{"formula": "NH2/NH-terminated a-Si3N4 (4.3 NH2 nm⁻², 4.3 NH nm⁻²)", "case": "C atom (in a molecule with no bond to the surface; bonded to 3 H and C) of intact adsorbed EtOH, areal coverage of 0.86 per square nanometer", "xc": "r²SCAN ΔSCF on r²SCAN+rVV10 geometries", "remark": "not checked against measurements; one small patch, and a learned potential made the glass; the surface is metastable, as it has a lower form", "core-level C 1s binding-energy shift relative to C bonded to 3 H and C in gaseous EtOH [eV]": -1.44, "initial-state part of the C 1s shift (relative to C bonded to 3 H and C in gaseous EtOH) [eV]": -0.21, "final-state (screening) part of the C 1s shift (relative to C bonded to 3 H and C in gaseous EtOH) [eV]": -1.23}
{"formula": "monoclinic HfO2(001) hydroxylated to 7.6 bridged OH groups/nm²", "case": "C atom (bonded to H, O and 2 C) of intact adsorbed iPrOH, areal coverage of 0.95 per square nanometer", "xc": "PBEsol ΔSCF on r²SCAN+rVV10 geometries", "remark": "not checked against measurements", "C 1s ΔBE relative to C bonded to H, O and 2 C in gaseous isopropyl alcohol [eV]": -0.25}
{"formula": "α-cristobalite SiO2(101) slab with single (Q3) silanols at a coverage of 4.9 nm⁻²", "case": "C atom (in C3MnO3; bonded to O and Mn; one of 3 alike) of the adsorbed product of the step O-H* + Mn(MeCp)(CO)3 → O-Mn(CO)3* + MeCpH, areal coverage of 0.61 per square nanometer", "xc": "HSE06 ΔSCF on r²SCAN+rVV10 geometries", "remark": "not checked against measurements; the product may have lower forms; less sure, as electrons probably drifted into a level that the hole pulls down", "core-level C 1s binding-energy shift (relative to C bonded to O and Mn in gaseous Mn(MeCp)(CO)3) [eV]": 0.33}
{"formula": "Ru(0001) (clean surface)", "case": "C atom (bonded to 3 H and N; one of 4 alike) of intact adsorbed Zr(NEtMe)4, areal coverage of 0.63 per square nanometer", "xc": "PBEsol ΔSCF on r²SCAN+rVV10 geometries", "remark": "not checked against measurements", "core-level C 1s binding-energy shift (relative to C bonded to 3 H and N in gaseous Zr(NEtMe)4, a mean over 4 such atoms, after adding the adsorbate-free surface's work function) [eV]": -0.31}
{"formula": "Ir(111) (clean surface)", "case": "C atom (bonded to H and 2 C, and to Ir of the surface; one of 4 alike) of intact adsorbed CoCp2, areal coverage of 0.98 per square nanometer", "xc": "PBEsol ΔSCF on r²SCAN+rVV10 geometries", "remark": "not checked against measurements; partly dissociated, with a bond stretched by over 18%; may be in another magnetic state", "shift in C 1s core ionisation energy (binding energy plus adsorbate-free surface work function) relative to carbon attached to 4 H in CH4 gas [eV]": -1.38}
{"formula": "4H-SiC", "sg": "P6_3mc", "case": "titanium–oxygen complex (Ti_Si–O_i), 4H polytype, charge -2, on the Si site with 4 C at 1.88 to 1.89 Å, atom: C with 3 Si at 1.82 to 1.90 Å and 1 Ti at 2.06 Å, 2.1 Å from the defect", "xc": "PBEsol ΔSCF on r²SCAN geometries", "remark": "such values missed their lab check", "C 1s binding energy shift with respect to the corresponding site in the pristine bulk [eV]": -1.61, "C 1s binding energy minus its site-averaged value in the defect-free lattice [eV]": -1.63}
{"formula": "bare diamond(100), with symmetric dimers (2×1)", "case": "C atom (in C4H12NSi; bonded to 3 H and N; one of 2 alike) of reacted SiMe3(NMe2) (split into C4H12NSi (on C) and CH3 (on C)), areal coverage of 0.99 per square nanometer", "xc": "PBEsol ΔSCF on r²SCAN+rVV10 geometries", "remark": "not checked against measurements; other products may be lower", "shift in carbon 1s binding energy from its value for C bonded to 3 H and one N in N,N-dimethyltrimethylsilylamine vapour [eV]": -0.17}
{"formula": "bare GaN(10-10) surface", "case": "C atom (in C6H16NSi; bonded to 3 H and C; C-C 1.54 Å; one of 3 alike) of reacted SiH3(NiPr2) (split into C6H16NSi (on Ga and N) and H (on Ga)), areal coverage of 1.01 per square nanometer", "xc": "PBEsol ΔSCF on r²SCAN+rVV10 geometries", "remark": "not checked against measurements; other products may be lower", "ΔE_B(C 1s) relative to C coordinated by 3 H and one C in SiH3(NiPr2) gas [eV]": 0.14}
{"formula": "Mo(110) (clean surface)", "case": "C atom (bonded to 3 H and C; one of 4 alike) of intact adsorbed SiH2(NEt2)2, areal coverage of 0.65 per square nanometer", "xc": "r²SCAN ΔSCF on r²SCAN+rVV10 geometries", "remark": "not checked against measurements; at best metastable, as a reacted form is lower", "core-level C 1s binding-energy shift (relative to C bonded to 3 H and C in gaseous SiH2(NEt2)2, after adding the adsorbate-free surface's work function) [eV]": -0.81, "initial-state part of the C 1s shift (relative to C bonded to 3 H and C in gaseous SiH2(NEt2)2, after adding the adsorbate-free surface's work function) [eV]": 1.35, "final-state (screening) part of the C 1s shift (relative to C bonded to 3 H and C in gaseous SiH2(NEt2)2, after adding the adsorbate-free surface's work function) [eV]": -2.16}
{"formula": "bare In0.5Ga0.5As(110) surface", "case": "C atom (in C2H6Ga; bonded to 3 H and Ga; one of 2 alike) of reacted GaMe3 (split into C2H6Ga (on As) and CH3 (on Ga)), areal coverage of 0.69 per square nanometer", "xc": "r²SCAN ΔSCF on r²SCAN+rVV10 geometries", "remark": "not checked against measurements; the alloy is an ordered stand-in; other products may be lower", "ΔBE(C 1s) vs. C bonded to 3 H and Ga in GaMe3(g) [eV]": -0.88, "C 1s initial-state shift with respect to C bound to 3 H and Ga in the gas-phase GaMe3 molecule [eV]": 1.01, "ΔE_FS for C 1s relative to C bonded to 3 H and Ga in gaseous GaMe3 [eV]": -1.89}
{"formula": "amorphous InGaZnO4 with 6.9 OH per nm²", "case": "C atom (in C2H5Ga; bonded to 2 H, C and Ga) of the adsorbed product of the step O-H* + O-GaEt2* → (O)2GaEt* + C2H6 (earlier: GaEt3 binds at O-H and loses Et as C2H6), coverage 0.86 per nm²", "xc": "HSE06 ΔSCF on r²SCAN+rVV10 geometries", "remark": "not checked against measurements; one small patch, and a learned potential made the glass; the surface is metastable, as it has a lower form; the product may have lower forms", "C 1s chemical shift relative to C bonded to 2 H, C and Ga in gas-phase Ga(C2H5)3 [eV]": -0.74}
{"formula": "W(110) (clean surface)", "case": "C atom (in C5H7CuO2; bonded to H and 2 C, and to 2 W of the surface) of the adsorbed product of the step Cu(acac)2 → Cu(acac)* + acac*, areal coverage of 0.88 per square nanometer", "xc": "r²SCAN ΔSCF on r²SCAN+rVV10 geometries", "remark": "not checked against measurements; the product may have lower forms", "shift in C 1s core ionisation energy (binding energy plus adsorbate-free surface work function) relative to carbon attached to 4 H in CH4 gas [eV]": -1.53, "initial-state C 1s binding energy shift (vs. C bound to 4 H in gaseous CH4, work function of the adsorbate-free surface added) [eV]": 2.72, "final-state (FS) term of the C 1s CLS (ref. C bound to 4 H in CH4 gas, adsorbate-free surface WF added) [eV]": -4.25}
{"formula": "hydroxylated wurtzite ZnO(0001) surface with 5.6 OH per nm² in bridge sites", "case": "C atom (in C6H6N; bonded to H and 2 C; one of 5 alike) of the adsorbed product of the step OH* + aniline → NHPh* + H2O, areal coverage of 0.92 per square nanometer", "xc": "PBEsol ΔSCF on r²SCAN+rVV10 geometries", "remark": "not checked against measurements; the slab has an unscreened polarization field; the product may have lower forms", "core-level C 1s binding-energy shift (relative to C bonded to H and 2 C in gaseous aniline, C-C 1.39 to 1.40 Å) [eV]": -2.44}
{"formula": "clean NiSi(010) (Pnma setting, b the shortest axis)", "case": "C atom (bonded to O and Ni) of intact adsorbed Ni(CO)4, areal coverage of 0.89 per square nanometer", "xc": "r²SCAN ΔSCF on r²SCAN+rVV10 geometries", "remark": "not checked against measurements; the thin slab distorts; the surface is metastable, as it has a lower form; partly dissociated, with a bond stretched by over 18%; at best metastable, as a reacted form is lower", "C 1s BE shift (adsorbate-free surface WF added, ref. C bound to O and Ni in Ni(CO)4 gas) [eV]": -2.90, "initial-state part of the C 1s shift (relative to C bonded to O and Ni in gaseous Ni(CO)4, after adding the adsorbate-free surface's work function) [eV]": 0.20, "final-state (screening) part of the C 1s shift (relative to C bonded to O and Ni in gaseous Ni(CO)4, after adding the adsorbate-free surface's work function) [eV]": -3.10}
{"formula": "bare MgO(100) surface", "case": "C atom (bonded to 2 H, O and C; one of 4 alike) of intact adsorbed Si(OEt)4, areal coverage of 0.71 per square nanometer", "xc": "PBEsol ΔSCF on r²SCAN+rVV10 geometries", "remark": "not checked against measurements", "C 1s core-level shift (CLS) vs. gas-phase TEOS C bonded to 2 H, O and C [eV]": -1.06}
{"formula": "pristine (001) facet of C54-type TiSi2", "case": "C atom (bonded to H and 2 C; one of 4 alike) of intact adsorbed benzotriazole, areal coverage of 0.64 per square nanometer", "xc": "r²SCAN ΔSCF on r²SCAN+rVV10 geometries", "remark": "not checked against measurements; the thin slab distorts; the surface is metastable, as it has a lower form", "core-level C 1s binding-energy shift (relative to C bonded to H and 2 C in gaseous benzotriazole, a mean over 4 such atoms, after adding the adsorbate-free surface's work function) [eV]": -2.01, "initial-state part of the C 1s shift (relative to C bonded to H and 2 C in gaseous benzotriazole, a mean over 4 such atoms, after adding the adsorbate-free surface's work function) [eV]": 0.04, "final-state (screening) part of the C 1s shift (relative to C bonded to H and 2 C in gaseous benzotriazole, a mean over 4 such atoms, after adding the adsorbate-free surface's work function) [eV]": -2.05}
{"formula": "Pt(111) (clean surface)", "case": "C atom (in C2H6In; bonded to 3 H and In; one of 2 alike) of the adsorbed product of the step InMe3 → InMe2* + Me*, areal coverage of 0.94 per square nanometer", "xc": "RPBE ΔSCF on r²SCAN+rVV10 geometries", "remark": "not checked against measurements; the program warned about the relaxation's electronic state; the product may have lower forms", "ΔBE(C 1s) vs. C bonded to 3 H and In in InMe3(g) (adsorbate-free surface work function added) [eV]": -1.20}
{"formula": "hydroxylated α-Al2O3(0001) surface with 15.3 bridging OH groups per nm²", "case": "C atom (in C3H7AlO; bonded to 3 H and C; one of 2 alike) of the adsorbed product of the step O-H* + O-AlMe(OiPr)* → (O)2Al(OiPr)* + CH4 (earlier: AlMe2(OiPr) monomer binds at O-H and loses Me as CH4), areal coverage of 0.73 per square nanometer", "xc": "HSE06 ΔSCF on r²SCAN+rVV10 geometries", "remark": "not checked against measurements; the product may have lower forms", "C 1s BE shift from gas-phase Al(CH3)2(OiPr) (reference atom: C bonded to 3 H and C) [eV]": -1.66}
{"formula": "monoclinic ZrO2(-111) hydroxylated to 4.5 bridged OH groups/nm²", "case": "C atom (bonded to O and Ru; one of 3 alike) of intact adsorbed tricarbonyl(1,3-cyclohexadiene)ruthenium, areal coverage of 0.75 per square nanometer", "xc": "PBEsol ΔSCF on r²SCAN+rVV10 geometries", "remark": "not checked against measurements", "core-level C 1s binding-energy shift (relative to C bonded to O and Ru in gaseous Ru(chd)(CO)3) [eV]": -0.62}
{"formula": "bare RuAl(110)", "case": "C atom (bonded to 2 H and C, and to Ru of the surface) of intact adsorbed (2,4-dimethylpentadienyl)(ethylcyclopentadienyl)ruthenium, coverage 1.00 per nm²", "xc": "RPBE ΔSCF on r²SCAN+rVV10 geometries", "remark": "not checked against measurements; partly dissociated, with a bond stretched by over 18%", "core-level C 1s binding-energy shift (relative to C bonded to 2 H, C and Ru in gaseous Ru(EtCp)(dmpd), after adding the adsorbate-free surface's work function) [eV]": -0.53}
{"formula": "bare Cu2O(111) surface", "case": "C atom (in C13H17HfO; bonded to H, 2 C and Hf; one of 8 alike) of reacted Hf(MeCp)2Me(OMe) (split into C13H17HfO (on O) and CH3 (on Cu)), areal coverage of 0.81 per square nanometer", "xc": "PBEsol ΔSCF on r²SCAN+rVV10 geometries", "remark": "not checked against measurements; another termination may be more stable; the surface is metastable, as it has a lower form; includes a rearrangement of the slab; other products may be lower", "core-level C 1s binding-energy shift (relative to C bonded to H, 2 C and Hf in gaseous Hf(MeCp)2Me(OMe), a mean over 8 such atoms) [eV]": -0.06}
{"formula": "TiN(111), with a full layer of NH in the places of the next N", "case": "C atom (bonded to 3 H and O; one of 4 alike) of intact adsorbed Hf(OMe)4, coverage 1.08 per nm²", "xc": "r²SCAN ΔSCF on r²SCAN+rVV10 geometries", "remark": "not checked against measurements; an idealized termination; the hole is probably overscreened in this small cell", "core-level C 1s binding-energy shift (relative to C bonded to 3 H and O in gaseous Hf(OMe)4, after adding the adsorbate-free surface's work function) [eV]": -3.26, "final-state (screening) part of the C 1s shift (relative to C bonded to 3 H and O in gaseous Hf(OMe)4, after adding the adsorbate-free surface's work function) [eV]": -1.31}
{"formula": "Si(100)-(2×1) with two Cl atoms per dimer, one at each end", "case": "C atom (in C4H11N; bonded to 3 C and N) of reacted tBuNH2 (bonded to the surface, from which Cl came loose), areal coverage of 0.85 per square nanometer", "xc": "r²SCAN ΔSCF on r²SCAN+rVV10 geometries", "remark": "not checked against measurements; other products may be lower", "core-level C 1s binding-energy shift (relative to C bonded to N and 3 C in gaseous tBuNH2) [eV]": 0.60, "initial-state part of the C 1s shift (relative to C bonded to N and 3 C in gaseous tBuNH2) [eV]": 2.26, "final-state (screening) part of the C 1s shift (relative to C bonded to N and 3 C in gaseous tBuNH2) [eV]": -1.66}
{"formula": "Rh(111) (clean surface)", "case": "C atom (bonded to 3 H and N; one of 8 alike) of intact adsorbed Zr(NMe2)4, areal coverage of 1.01 per square nanometer", "xc": "r²SCAN ΔSCF on r²SCAN+rVV10 geometries", "remark": "not checked against measurements", "core-level C 1s binding-energy shift (relative to C bonded to 3 H and N in gaseous Zr(NMe2)4, a mean over 8 such atoms, after adding the adsorbate-free surface's work function) [eV]": -0.36, "initial-state part of the C 1s shift (relative to C bonded to 3 H and N in gaseous Zr(NMe2)4, a mean over 8 such atoms, after adding the adsorbate-free surface's work function) [eV]": 1.95, "final-state (screening) part of the C 1s shift (relative to C bonded to 3 H and N in gaseous Zr(NMe2)4, a mean over 8 such atoms, after adding the adsorbate-free surface's work function) [eV]": -2.31}